Calculated properties

Mg3Zr2NbN6 (C2/m) / r²SCAN / reflectance (λ = 450 nm): 33 % / reflectance (λ = 550 nm): 22 % / reflectance (λ = 633 nm): 18 % / reflectance (λ = 650 nm): 17 %